formula, system, theory, remark, result
O vacancy with 2 N in place of 2 O beside it near the interface of orthorhombic HfO2(100) on amorphous SiO2, 0.7 Å into the orthorhombic HfO2 from interface 1, TASK, one site in one model; a metastable level in HSE06; includes a wider rearrangement of the stack; the same calculation in HSE06 missed its lab check, transition level above valence band of orthorhombic HfO2 (+1/0) 1.43 eV
an O vacancy near the interface of orthorhombic HfO2(100) on amorphous Al2O3, "1.3 Å into the amorphous Al2O3 from interface 1, at a site bonded to 3 Al", TASK, one site in one model; includes a wider rearrangement of the stack; not converged with the cell's size; a lower structure may be missing; the same calculation in HSE06 missed its lab check, transition level above valence band of orthorhombic HfO2 (+2/0) 3.55 eV